Simulation summary

| Crystal | Case | Method | Remark | O 1s BE shift (initial state only) vs. mean O BE of the defect-free film [eV] | Change in the atom's initial-state O 1s binding energy on introducing the defect [eV] |
|---|---|---|---|---|---|
| a-InGaZnO4 at a low density of 4.75 g/cm³ | O atom (bonded to 2 In and 1 Ga; 3.19 Å from the defect) at an O vacancy (charge 0; the missing O was bonded to 3 In and 1 Ga; nearest metals In at 1.6 Å, In at 2.2 Å, In at 2.5 Å, Ga at 2.6 Å and Zn at 3.4 Å) | r2SCAN | not checked against measurements; a learned potential made the glass; with the core hole its sign may differ | -0.58 | -0.22 |